[r2SCAN shifted to the HSE06 gap] orthorhombic Y2W3O12: long-wavelength refractive index = 1.69, ε_∞ = 2.87, refractive index at a wavelength of 589 nm = 1.72, static electronic birefringence = 0.005, birefringence at 589 nm = 0.006, Abbe number = 37
[r2SCAN shifted to the HSE06 gap] Ag2ScAsSe4 (space group Imma): long-wavelength refractive index = 4.04, ε_∞ = 16.3, refractive index at a wavelength of 589 nm = 5.57, static electronic birefringence = 0.235, birefringence at 589 nm = 0.239, E_onset (direct absorption, α = 1/μm) = 1.24 eV
[r2SCAN shifted to the HSE06 gap] CuScS2 (space group P3m1): long-wavelength refractive index = 2.84, ε_∞ = 8.08, refractive index at a wavelength of 589 nm = 3.21, static electronic birefringence = 0.042, birefringence at 589 nm = 0.077, E_onset (direct absorption, α = 1/μm) = 2.68 eV
[r2SCAN shifted to the HSE06 gap] Ba8Hf3Sb4O24 (space group I4/mmm): long-wavelength refractive index = 1.96, ε_∞ = 3.85, refractive index at a wavelength of 589 nm = 1.99, static electronic birefringence = 0.003, birefringence at 589 nm = 0.003, Abbe number = 45
[r2SCAN shifted to the HSE06 gap] Na2Nb2(P2O7)3 (space group P63/m): long-wavelength refractive index = 1.68, ε_∞ = 2.83, refractive index at a wavelength of 589 nm = 1.72, static electronic birefringence = 0.058, birefringence at 589 nm = 0.068, Abbe number = 25
[r2SCAN+U shifted to the HSE06 gap] SrMo(BO3)2 (space group R-3): long-wavelength refractive index = 1.91, ε_∞ = 3.65, refractive index at a wavelength of 589 nm = 2.18, static electronic birefringence = 0.120, birefringence at 589 nm = 0.217, E_onset (direct absorption, α = 1/μm) = 2.08 eV
[r2SCAN shifted to the HSE06 gap] BaNb2O6 (space group P4/m): long-wavelength refractive index = 2.22, ε_∞ = 4.94, refractive index at a wavelength of 589 nm = 2.31, static electronic birefringence = 0.084, birefringence at 589 nm = 0.107, Abbe number = 19
[r2SCAN shifted to the HSE06 gap] Sr2PN3 (space group Cmce): long-wavelength refractive index = 2.14, ε_∞ = 4.56, refractive index at a wavelength of 589 nm = 2.20, static electronic birefringence = 0.062, birefringence at 589 nm = 0.082, Abbe number = 23
[r2SCAN+rVV10 shifted to the HSE06 gap] ZnInAlTe3Se (space group P1): long-wavelength refractive index = 2.78, ε_∞ = 7.74, refractive index at a wavelength of 589 nm = 3.22, static electronic birefringence = 0.117, birefringence at 589 nm = 0.373, E_onset (direct absorption, α = 1/μm) = 2.17 eV
[r2SCAN+rVV10 shifted to the HSE06 gap] Bi4HgSeS6 (space group C2/m): long-wavelength refractive index = 3.48, ε_∞ = 12.1, refractive index at a wavelength of 589 nm = 4.47, static electronic birefringence = 0.399, birefringence at 589 nm = 1.062, E_onset (direct absorption, α = 1/μm) = 1.78 eV
[r2SCAN+rVV10 shifted to the HSE06 gap] Rb2PaPu2Se6 (space group C2/m): long-wavelength refractive index = 2.16, ε_∞ = 4.67, refractive index at a wavelength of 589 nm = 2.36, static electronic birefringence = 0.255, birefringence at 589 nm = 0.557, E_onset (direct absorption, α = 1/μm) = 2.23 eV
[r2SCAN+rVV10 shifted to the HSE06 gap] C14H8N2S2 (space group P2_1/c): long-wavelength refractive index = 2.07, ε_∞ = 4.29, refractive index at a wavelength of 589 nm = 2.24, static electronic birefringence = 0.259, birefringence at 589 nm = 0.345, Abbe number = 6.1
[r2SCAN shifted to the HSE06 gap] RbCu3O2 (space group P-3m1): long-wavelength refractive index = 2.04, ε_∞ = 4.18, refractive index at a wavelength of 589 nm = 2.18, static electronic birefringence = 0.379, birefringence at 589 nm = 0.509, Abbe number = 8.3
[r2SCAN shifted to the HSE06 gap] AgTeO4 (space group P-1): long-wavelength refractive index = 2.54, ε_∞ = 6.45, refractive index at a wavelength of 589 nm = 3.89, static electronic birefringence = 0.878, birefringence at 589 nm = 1.961, E_onset (direct absorption, α = 1/μm) = 1.99 eV
[r2SCAN shifted to the HSE06 gap] lautarite (Ca(IO3)2): long-wavelength refractive index = 1.91, ε_∞ = 3.67, refractive index at a wavelength of 589 nm = 1.96, static electronic birefringence = 0.144, birefringence at 589 nm = 0.156, Abbe number = 30; vs experimental value: refractive index 1.84 (lautarite, at 589 nm)
[r2SCAN+U shifted to the HSE06 gap] SrNiF4 (space group P2_1/c): long-wavelength refractive index = 1.51, ε_∞ = 2.27, refractive index at a wavelength of 589 nm = 1.52, static electronic birefringence = 0.020, birefringence at 589 nm = 0.021, Abbe number = 80